Calculated properties

RhGeTe$_3$ (R-3), at 600 K by r2SCAN+rVV10 => median speed of the phonons responsible for heat conduction along the hardest heat-flow direction 1.1 km s⁻¹, median phonon scattering time for heat-carrying modes in the direction of poorest heat conduction 61 ps
Rb$_2$Ni$_3$S$_4$ (Fmmm), at 300 K by r2SCAN => median speed of the phonons responsible for heat conduction along the hardest heat-flow direction 1.2 km s⁻¹, median phonon scattering time for heat-carrying modes in the direction of poorest heat conduction 13 ps
beta-gallium selenide, at 600 K by r2SCAN+rVV10 => median speed of the phonons responsible for heat conduction along the hardest heat-flow direction 1.0 km s⁻¹, median phonon scattering time for heat-carrying modes in the direction of poorest heat conduction 39 ps
BaAl$_2$S$_4$ (barium thioaluminate) (I422), at 300 K by r2SCAN+rVV10 => median speed of the phonons responsible for heat conduction along the hardest heat-flow direction 1.7 km s⁻¹, median phonon scattering time for heat-carrying modes in the direction of poorest heat conduction 9.0 ps